1. unsupported (101) nanosheet comprising 5 cationic layers of t-HfO2 (P42/nmc), uncapped and unpassivated, modeled in a 1×2 cell, hkl referred to a 3.6 × 3.6 × 5.2 Å unit cell: one-shot HSE06 on r2SCAN+rVV10 orbitals and geometries (remark: not checked against measurements) bulk energy difference ΔE, parent phase minus monoclinic (P21/c) phase 155.5 meV per cation
2. unsupported (001) nanosheet comprising 8 cationic layers of t-Hf0.5Zr0.5O2 (P42/nmc), indexed on a 3.6 × 3.6 × 5.2 Å cell, Hf and Zr in alternate planes, in-plane lattice relaxed, with areas as cut, bare: PBEsol on r2SCAN+rVV10 geometries (remark: not checked against measurements) bulk energy difference ΔE, parent phase minus monoclinic (P21/c) phase 106.7 meV per cation